Computed values

compound; symmetry; system; functional; remark; static permittivity; experiment
trigonal KLiZnTe2; P3m1; -; r²SCAN; doubtful; 9.6; -
tetragonal CuPN2; I-42d; -2.4% biaxial strain in the (110) plane, other dimensions held; GGA-PBEsol; -; 10.7; -
B-Ta2O5; -; -0.5% biaxial strain in the (001) plane; GGA-PBEsol; -; 31.6; unstrained Ta2O5 (phase not stated): static permittivity 27 (293 K)
monoclinic Hf2ZrS6; Cm; -1% uniaxial strain along [100]; r²SCAN; -; 31.5; -
tetragonal HfSnO4; I-4m2; -; r²SCAN; -; 10.1; -
tetragonal ordered BeSe0.5Te0.5; I-42d; +1.5% biaxial strain in the (100) plane; GGA-PBEsol; -; 8.4; -
triclinic ordered KI0.25Cl1.75; P1; -; GGA-PBEsol; -; 13.1; -
monoclinic CaBiBO4; C2/m; -; r²SCAN; -; 19.9; -
monoclinic Rb2AuCuSe2; C2/m; -; r2SCAN+D3(BJ)-ATM; -; 7.1; -
tetragonal LuSeF; P4/nmm; -; r2SCAN+D3(BJ); -; 17.0; -
CsCu2VS4; Ama2; -; GGA-PBEsol; -; 8.4; -
triclinic BaAg2SiS3Se; P1; -; r²SCAN; -; 11.8; -
Be2STe; I-42d; +1.2% biaxial strain in the (001) plane; GGA-PBEsol; -; 8.5; -
orthorhombic CdY2O4; Cmcm; -; GGA-PBEsol; -; 32.6; -
hexagonal CuCNTe; P6_3mc; -; GGA-PBEsol; -; 6.0; -
monoclinic CaGa2SiP3N; Cm; -; GGA-PBEsol; doubtful; 17.4; -